Computed values

With DD-RSH-CAM, we obtain for a Se-for-Te substitution (SeTe) in alpha-arsenic telluride [C2/m] (4i Wyckoff site, 3 As neighbours, mean distance 2.80 Å) (remark: a further charge may be stable; this method missed its lab check) a stable dopant charge state q (the only one) of 0.00 e.

Calculations on Ga on Al's site in InAl3P4 [P-43m] (an ordered alloy) with r2SCAN with HSE06 band edges yield a stable dopant charge state q (the only one) of 0.00 e.

Calculations on Te on Se's site in Ge4Se3S [P-1] (an ordered alloy, on the 2i site with 3 Ge neighbours at a mean 2.56 Å) with HSE06 yield a stable dopant charge state q (the only one) of 0.00 e.

Calculations on Be on Zn's site in zinc-blende ZnSe [F-43m] with DD-RSH-CAM yield a stable dopant charge state q (the only one) of 0.00 e.

With r2SCAN with HSE06 band edges, we obtain for an Er-for-La substitution (ErLa) in rhombohedral lanthanum aluminate [R-3c] (remark: a further charge may be stable) a stable dopant charge state q (the only one) of 0.00 e.

With DD-RSH-CAM, we obtain for a Sc-for-Ga substitution (ScGa) in GaAlSb2 [P-4m2] (alloy with an ordered atomic arrangement) a stable dopant charge state q (the only one) of 0.00 e.

With HSE06, we obtain for a La-for-Al substitution (LaAl) in Al8SbAs7 [F-43m] (ordered alloy, 16e site, 4 As neighbours at a mean 2.48 Å) (remark: a lower state may be missing) a stable dopant charge state q (the only one) of 0.00 e.

Calculations on a La-for-Ga substitution (LaGa) in luzonite Ga3AlAs4 [P-43m] (alloy with an ordered atomic arrangement) with r2SCAN with HSE06 band edges yield a stable dopant charge state q (the only one) of 0.00 e.